CaSc2Si2O8 [P-3c1, #165]; MACE-MPA-0 (machine-learned potential); bulk modulus 78 GPa
LaZn2GaAs [P4/nmm]; PET-OMat-S (machine-learned potential); bulk modulus 67 GPa